First-principles data

PBEsol gives BaSrBiF (space group P4/nmm, #129) (lattice parameters set to BaCaBiF values) a calculated bandgap energy of 0.6 eV. r²SCAN+SOC gives Ti₂IrRh₃Sn₂ (space group C222, #21) a calculated bandgap energy of 0.0 eV. HSE12 gives half-Heusler ZrIrAs (space group F-43m, #216) a calculated bandgap energy of 1.3 eV. r²SCAN+SOC predicts that BaSrCd2Zn2 (space group P-3m1) has a calculated bandgap energy of 0.0 eV.